DFT results

Crystal & Symmetry & System & Method & Work function [eV] \\
\hline
Pd₅B(11-2) slab & No. 14 & - & RPBE & 4.6 \\
SmZrPt₆(110) slab & No. 225 & - & r²SCAN & 4.2 \\
ThGeSe & I4/mmm & (001) surface & r²SCAN & 4.4 \\
MgCoAl₄(011) slab & No. 63 & - & r²SCAN & 3.8 \\